Crystal	System	Functional	Remark	z − z(top heavy atom of the adsorbate-free surface) [Å]
bare monoclinic ZrO2(001)	O atom (in ClMoO2; bonded to Mo, and to Zr of the surface; O-Mo 1.78 Å, O-surface Zr 2.14 Å) of reacted MoO2Cl2 (split into ClMoO2 (on O and Zr) and Cl (on Zr)), coverage 0.93 per nm²	r²SCAN+rVV10	the surface is metastable, as it has a lower form; other products may be lower	0.3